DFT results

The reaction SiMe2(NMe2)2 → SiMe2(NMe2)* + NMe2* (SiMe2(NMe2)2 = bis(dimethylamino)dimethylsilane) on clean distorted cubic-phase TaN(100) (lateral cell area: 1.54 nm²) was studied in rev-vdW-DF2//r2SCAN+rVV10 (remark: r2SCAN+rVV10 missed its lab check on barriers; a structure isn't fully relaxed; its electronic state is in doubt; the ideal slab's distortion is peculiar to this cell), where its ΔE‡ (from the adsorbed state) equals 0.09 eV and its TS energy relative to separated reactants equals -1.96 eV.
Within optB88-vdW//r2SCAN+rVV10, Mo(CO)6 adsorbed on a full inhibitor layer of octylphosphonic acid (bound by OctPO3H2 → PC8H18O3* + ½ H2; 5.9 per nm²), less one molecule per cell, on Mo(110) (clean surface) (lateral cell area: 1.54 nm²) (remark: not checked against measurements; the reference layer relaxed to a lower form) is found to have an adsorption energy for molecular (undissociated) adsorption, negative if favourable of -0.78 eV.
Within transition-state theory on HSE06-D3(BJ)//r2SCAN+rVV10, HfCl4 adsorbed on a full inhibitor layer of (dimethylamino)trimethylsilane (bound by SiMe3(NMe2) → SiC3H9* + C2H6N*; 0.7 per nm²) on dried amorphous SiO2 surface exposing strained Si sites (free OH density 1.4 nm⁻²) (1.45 nm² periodic slab, gas held at 10 Pa) (remark: not checked against measurements; one patch of a glass that a learned potential made; the slab has a lower form; with estimated vibrations) is found to have a log10 of the fractional coverage of physisorbed or chemisorbed intact molecules in equilibrium with the gas at 250 °C, not counting reactions of -4.3.
Within optB88-vdW//r2SCAN+rVV10, the reaction O-H* + Ru(PhEt)(Et-chd) → O-Ru(Et-chd)(PhEt·H)* (Ru(PhEt)(Et-chd) = (1-ethyl-1,4-cyclohexadiene)(ethylbenzene)ruthenium) on amorphous InGaZnO4 with 6.9 OH/nm² (lateral cell area: 1.16 nm²) (remark: not checked against measurements; one patch of a glass that a learned potential made; the slab has a lower form) is found to have a reaction energy with the products still adsorbed, referenced to the separated reactants of -0.77 eV.
The reaction HfCp2Me2 → Hf(C5H5)2Me* + Me* (HfCp2Me2 = bis(cyclopentadienyl)dimethylhafnium) at a full inhibitor layer of aniline (bound by aniline → C6H6N* + ½ H2; 2.7 per nm²) on W(110) (clean surface) (lateral cell area: 1.48 nm²) was studied in rev-vdW-DF2//r2SCAN+rVV10 (remark: not checked against measurements; from a constrained structure, not a true saddle; its electronic state is in doubt), where its TS energy relative to separated reactants equals 2.56 eV and its ΔE‡ (from the adsorbed state) equals 3.28 eV.
The reaction [C4H9S]* + Ru(tmm)(CO)3 → [C4H9S]Ru(tmm)(CO)2* + CO (Ru(tmm)(CO)3 = tricarbonyl(trimethylenemethane)ruthenium) at a full inhibitor layer of butanethiol (bound by BuSH + OH* → C4H9S* + H2O; 5.8 per nm²), less one molecule per cell, on OH-terminated hexagonal La2O3(0001) at a coverage of 10.0 OH nm⁻² (lateral cell area: 1.20 nm²) was studied in r2SCAN+rVV10 (remark: a spectator ligand has slipped on or left its metal; an unconfirmed saddle; other bonds change too; the slab has a lower form; the surface has many forms, and lower ones may exist), where its Bader charge of the reacting S atom at the transition state equals -0.55 e, its Bader charge of the reacting Ru atom at the transition state equals 0.88 e and its Bader charge of the reacting C atom at the transition state equals 1.13 e.
The reaction 2 C2H5S* → C4H10S* + S* at a full inhibitor layer of ethanethiol (bound by EtSH → C2H5S* + ½ H2; 5.0 per nm²) on bare TiN(100) (1.78 nm² cell) was studied in transition-state theory on rev-vdW-DF2//r2SCAN+rVV10 (remark: r2SCAN+rVV10 missed its lab check on layers' densities and losses; other bonds change too; the products may lie far above their lowest places; with estimated vibrations), where its log k_b (base 10, backward reaction, s⁻¹) at 250 °C equals 1.1.
Within optB88-vdW//r2SCAN+rVV10, the reaction O-H* + Ru(EtCp)(dmpd) → O-Ru(EtCp)* + Hdmpd (Ru(EtCp)(dmpd) = (2,4-dimethylpentadienyl)(ethylcyclopentadienyl)ruthenium) on amorphous MoO3 with 4.1 OH per nm² (a model of molybdenum's native oxide) (1.46 nm² cell) (remark: not checked against measurements; one patch of a glass that a learned potential made) is found to have a reaction energy including product desorption, relative to the separated reactants of -0.28 eV.
The reaction O-H* + GaCl3 → O-GaCl2* + HCl on amorphous HfO2 with 6.7 OH per nm² (1.19 nm² cell) was studied in rev-vdW-DF2//r2SCAN+rVV10 (remark: r2SCAN+rVV10 missed its lab check on barriers; a lower path may exist; one patch of a glass that a learned potential made; the products lie above the transition state; the saddle covers only an earlier part of the step), where its TS energy relative to separated reactants equals -0.91 eV.
Within r2SCAN+rVV10, the reaction Hf(NMe2)4 → C8H23HfN4* + H* (by C-H scission; Hf(NMe2)4 = tetrakis(dimethylamido)hafnium) at a full inhibitor layer of aniline (bound by aniline → C6H6N* + ½ H2; 3.9 per nm²), less one molecule per cell, on Cu(100) (clean surface) (lateral cell area: 1.01 nm²) (remark: not checked against measurements; from a constrained structure, not a true saddle; the inhibitors move aside, over an unknown barrier) is found to have a TS energy relative to separated reactants of 0.19 eV and a ΔE‡ (from the adsorbed state) of 1.27 eV.
Tricarbonyl(trimethylenemethane)ruthenium adsorbed on a full inhibitor layer of acetone (bound by acetone → C3H5O* + ½ H2; 4.4 per nm²) on Ru(0001) (clean surface) (lateral cell area: 1.57 nm²) was studied in transition-state theory on optB88-vdW//r2SCAN+rVV10 (remark: not checked against measurements; it binds more strongly between the inhibitors; rates may be too high at low temperature; with estimated vibrations), where its Arrhenius activation energy for molecular desorption (250 °C) equals 0.73 eV, its base-10 logarithm of the rate constant for desorption of the intact molecule in s⁻¹ at 150 °C equals 8.8, its base-10 logarithm of the rate constant for desorption of the intact molecule in s⁻¹ at 250 °C equals 10.5 and its base-10 logarithm of the rate constant for desorption of the intact molecule in s⁻¹ at 350 °C equals 11.6.
Within HSE06-D3(BJ)//r2SCAN+rVV10, the reaction Ru(EtCp)* + H2 → RuH* + EtCpH on a-TiO2 at 4.1 OH nm⁻² with surface-bound O-Ru(EtCp)* from the Ru(EtCp)(pyrrolyl) + O-H* ligand-exchange step with pyrrole elimination (lateral cell area: 1.46 nm²) (remark: not checked against measurements; from a constrained structure, not a true saddle; one patch of a glass that a learned potential made) is found to have a ΔE‡ (from the adsorbed state) of 1.74 eV and a TS energy relative to separated reactants of 1.45 eV.
Within r2SCAN+rVV10, the reaction F* + Hf(NEtMe)4 → NEtMe* + HfF(NEtMe)3 (Hf(NEtMe)4 = tetrakis(ethylmethylamido)hafnium) on amorphous Si3N4 with 4.3 × 10¹⁴ F/cm² and 4.3 × 10¹⁴ NH/cm² (lateral cell area: 1.16 nm²) (remark: this method missed its lab check on barriers; crowded by its periodic images; its edge-sharing tetrahedra may be unusually reactive; one patch of a glass that a learned potential made; the slab has a lower form) is found to have a ΔE‡ (from the adsorbed state) of 1.00 eV and a TS energy relative to separated reactants of -0.31 eV.
The reaction O-[C4H11Si]* + MoO2Cl2 → O-MoOCl2(O[C4H11Si])* at a full inhibitor layer of butylsilane (bound by SiH3(nBu) + H* → SiC4H11* + H2; 2.7 per nm²) on amorphous Al2O3 with 7.2 OH per nm² (1.11 nm² cell) was studied in rev-vdW-DF2//r2SCAN+rVV10 (remark: not checked against measurements; one patch of a glass that a learned potential made; the slab has a lower form), where its reaction energy with the products still adsorbed, referenced to the separated reactants equals -0.91 eV.
The reaction O-H* + Ru(tmm)(CO)3 → O-Ru(CO)3(tmm·H)* (Ru(tmm)(CO)3 = tricarbonyl(trimethylenemethane)ruthenium) at a full inhibitor layer of aniline (bound by aniline + OH* → C6H6N* + H2O; 3.6 per nm²), less one molecule per cell, on wurtzite CoO(0001) with 5.7 bridging OH per nm² (a model of native cobalt oxide) (lateral cell area: 1.40 nm²) was studied in rev-vdW-DF2//r2SCAN+rVV10 (remark: not checked against measurements; its electronic state is in doubt; other bonds change too; this method nearly closes the oxide's gap), where its reaction energy with the products still adsorbed, referenced to the separated reactants equals 0.15 eV.
Within transition-state theory on ωB97M-V//r2SCAN+rVV10, MoCl5 adsorbed on hydroxylated w-ZnO(0001) with 5.6 bridging OH nm⁻² (1.08 nm² periodic slab, gas held at 10 Pa) (remark: not checked against measurements; includes a rearrangement of the surface; the polar slab has an unscreened field) is found to have a log10 of the fractional coverage of physisorbed or chemisorbed intact molecules in equilibrium with the gas at 250 °C, not counting reactions of 0.0.